Computed values

We ran LDA on MnHgSeTe(11-20) (space group P3m1, #156) (8.8-Å-thick slab) (remark: not the ground state) and found that its EA is 4.75 eV. When Bi on the W site (Bi_W) in intermetallic TaTiW2 (space group P2/m, #10) (x_Bi = 25%) is calculated with r2SCAN, the density of states within about 0.4 eV of the Fermi energy is 0.725 states/eV per atom. We ran PBE on ordered Sn0.75Ge0.25Sb (space group P-3m1, #164) and found that its E_form is 0.07 eV per atom. When ordered Bi2P2Te1.5S1.5 (space group P2/m, #10) is calculated with SevenNet-l3i5 (machine-learned potential) (remark: doubtful: it relaxed to a cell whose proportions differ from the given one's by over 8%), the average volume per atom is 28.0 Å³/atom. When the (001) face of barium platinum germanide (BaPtGe) (space group P213, #198) (10.3-Å-thick slab) is calculated with PBE, the calculated electronic band gap is 0.00 eV. When the (100) surface of MnFeNi2 (space group I-4m2) (5.3 Å film) is calculated with r2SCAN, the net magnetization is 2.10 μB per atom. We ran PBEsol on neutral interstitial H (H_i) in wurtzite CuI (36-atom host supercell, I-rich regime) and found that its formation enthalpy is 0.77 eV. When the (10-10) face of manganese niobium carbide (MnNbC2) (space group P63/mmc, #194) (12.2-Å-thick slab) is calculated with r2SCAN (remark: doubtful), the work function φ is 4.53 eV. We ran PET-OMat-S (machine-learned potential) on intermetallic Cd3Ag5Zn8 (space group Pm-3m, #221) and found that its C11 is 73.83 GPa, its C12 is 75.01 GPa, its C44 is 38.89 GPa and its highest zone-center phonon frequency of the computed cell is 168.6 1/cm. We ran PBEsol on the (10-10) surface of AuZn (space group P63/mmc) (3.4 Å film) and found that its surface energy is 0.74 J/m². We ran PBEsol on the (100) surface of Zn5S3Se2 (space group C2) (8.6 Å film) and found that its calculated direct band gap is 1.510 eV. When Hf2TiCN2(11-20) (space group P3m1, #156) (7.9-Å-thick slab) is calculated with r2SCAN (remark: doubtful), the density of states within about 0.2 eV of the Fermi energy is 0.364 states/eV per atom. We ran r2SCAN+SOC on intermetallic RuPdZnPb(110) (space group P4mm, #99) (9.1-Å-thick slab) and found that its work function φ is 4.38 eV. When the neutral Cu vacancy (V_Cu) in CuAu-type CuInSe2 (32-atom host supercell) is calculated with PBEsol, the calculated HOMO-LUMO gap is 0.000 eV. When a slab model of the (11-20) surface of intermetallic AlCu (t_film ≈ 8 Å, surface ∥ parent {110}_cubic, outermost Cu → Ag) is calculated with PBEsol, the work function φ is 4.54 eV. When MnP-type MoAs(110) (8.9-Å-thick slab) is calculated with PBE, the surface energy is 1.75 J/m². When a free-standing 2D crystal of MoSeTe (space group Pnma, #62) (3L) is calculated with HSE06, the calculated direct band gap is 1.588 eV. When Pb on the In site (Pb_In) in indium aluminum phosphide (InAl2P3) (space group P3m1, #156) (-2.4% biaxial strain in the (0001) plane (cubic {111}), 1 in 4 substituted) is calculated with PET-MAD-S 1.6 (machine-learned potential), the substitution energy E_sub is 1.55 eV. We ran PBEsol on TlSbSn2O6(010) (space group Amm2, #38) (8.6-Å-thick slab) and found that its mean distance to the closest neighbouring atom is 2.051 Å, its slab thickness d between the centres of the outermost atoms is 9.698 Å and its minimum interatomic distance is 1.983 Å. When the neutral Te vacancy (V_Te) (site 5 of 9) in a sheet of Bi5SbTe9 (30-atom host supercell) is calculated with HSE06@PBE, the calculated largest eigenvalue gap in the neighborhood of the Fermi level is 1.009 eV and the calculated HOMO-LUMO gap is 1.009 eV. When Ge on the N site (Ge_N) in gallium nitride (GaN) (space group I-4m2, #119) ((001)-oriented, in-plane biaxial strain of -2.4%, 1 of 16 sites doped) is calculated with PBEsol (remark: doubtful: the moment doesn't fit the electron count, so bands are partly filled on this k-mesh), the total spin moment per cell is 0.775 μB and the largest atomic spin magnetic moment is 0.102 μB. We ran PBEsol on intermetallic IrCu2Al3(010) (space group Cmmm, #65) (6.3-Å-thick slab) and found that its surface energy is 1.40 J/m². We ran PBE+D3(BJ) on a sheet of BiSbSeTe2 (space group C2/m) (2 layers) and found that its cleavage energy is 0.43 J/m². When intermetallic Hf4PtCd(100) (space group C2/m, #12) (5.6-Å-thick slab) is calculated with PBEsol, the density of states within about 0.2 eV of the Fermi energy is 2.054 states/eV per atom.